Simulation summary

At the PET-MAD-S 1.6 (machine-learned potential) level, the (100) surface of TiTa (Cmmm) (4.9 Å film) shows a surface energy σ of 2.29 J/m^2.
According to PET-OMAD-S (machine-learned potential), a (110)-oriented GeCSi4 surface (P-1, No. 2) (13.8 Å film) has a surface energy σ of 1.81 J/m^2.